compound; symmetry; method; electron effective mass [m_0]
orthorhombic BaLu2Te4; Pnma, No. 62; r2SCAN+rVV10; 0.39
monoclinic BaBiAuTe3; P2_1/m, No. 11; r2SCAN+rVV10; 0.30
monoclinic C5H12BaCl2O11P2; C2/m, No. 12; r2SCAN+rVV10; 4.30
rhombohedral LiNbCl6; R-3, No. 148; r2SCAN+rVV10; 2.20
tetragonal FrCuCoS2; I-4m2, No. 119; DFT-r2SCAN; 1.10
KAgFe2Br8; P-3; r2SCAN+U+rVV10; 17.00
trigonal TlMnCrCl6; P312, No. 149; r2SCAN+U+rVV10; 2.50
triclinic C9H17NO2; P-1, No. 2; r2SCAN+rVV10; 3.80
triclinic Ba2Cu4Te4O11Cl4; P-1, No. 2; DFT-r2SCAN; 5.50
monoclinic Cs2Cu3TiF12; P2_1/c, No. 14; DFT-r2SCAN; 12.00
monoclinic Rb3UNp2S6; C2/m, No. 12; r2SCAN+rVV10; 0.36
monoclinic DyHoTm2N4; P2/m, No. 10; DFT-r2SCAN; 0.19
cubic LiEuF3; Pm-3m, No. 221; DFT-r2SCAN; 0.58
rhombohedral Y3ScS6; R-3, No. 148; DFT-r2SCAN; 2.30
rhombohedral KScIn2Br6; R-3, No. 148; r2SCAN+rVV10; 3.50
monoclinic BaCdB2O5; C2, No. 5; DFT-r2SCAN; 0.56